| Compound | Functional | Shortest interfacial contact distance [angstrom] | Interface dipole Δ [eV] |
|---|---|---|---|
| Fm-3m NdSe(100) on P42/mnm NiF2(100) | r2SCAN+rVV10 | 2.28 | -3.22 |